Simulation summary

compound & space group & case & theory & remark & result \\
\hline
intermetallic Zr3TiPd12 & P-3m1 & - & SevenNet-0 (machine-learned potential) & - & ΔH_f -0.76 eV/atom \\
AsCo3O8 & R-3m & at a pressure of 20 GPa & r2SCAN meta-GGA & - & ΔV/V_0 -12.78 % \\
Hg6Mg2S5Se3 & P3m1 & +2.4% biaxial strain parallel to (11-20) & r2SCAN meta-GGA & - & mean atomic volume 27.1 Å³/atom \\
BaV3O8 & C2/m & +2% biaxial strain in the (001) plane, other dimensions held & r2SCAN meta-GGA & - & nearest-neighbor distance averaged over all atoms 1.815 angstrom; d_min(V–first shell) 1.663 angstrom; longest V bond length in the first coordination shell 1.923 angstrom \\
PbHg2Zn3Se6 & Pmm2 & on the lattice of CdHg2Zn3Se6 & DFT (PBEsol) & - & median optical excitation energy 3.956 eV \\
Fe10Si & C2/m & no spin & DFT-LDA & doubtful: the cells may differ in a second way, such as a distortion that only some of them made, so their differences needn't come from the stated change & N(E) within ~0.4 eV of E_F 1.452 states/eV per atom \\
lead cadmium fluoride (PbCdF4) & P4/mmm & - & HSE06 hybrid DFT & - & calculated min. direct gap 5.230 eV; harmonic mean of the directional hole effective masses 2.230 m0 \\
Fe5In & Cmmm & - & r2SCAN meta-GGA & doubtful: it includes the strain energy of another functional's geometry & ΔH_f 0.13 eV/atom \\
gallium vanadate & Cmmm & - & r2SCAN meta-GGA & - & harmonic mean of the directional hole effective masses 1.757 m0; Hill-averaged shear modulus G_H 103.7 GPa; E_Hill 267.7 GPa; ν_H 0.291; aggregate compressional wave velocity V_P 8.210 km/s \\
Mg2Zn5O7 & Imm2 & Imm2 order with 48% unlike pairs & vdW-DF & - & ΔH_f -2.14 eV/atom \\
Ge2Nb2Si4W & C2/m & - & PET-MAD-S 1.6 (machine-learned potential) & - & frequency of the lowest Γ-point optical mode (negative values denote imaginary frequencies) 153.3 cm^-1 \\
Mn6Bi2P & P-62m & - & SCAN+rVV10 & - & magnetic moment per atom 2.33 Bohr magnetons per atom \\